| compound | space group | case | method | theoretical minimum direct band gap [eV] |
|---|---|---|---|---|
| Sc3GaAlN5 | Cm | in the unit cell of In3GaAlN5 | PBEsol | 1.283 |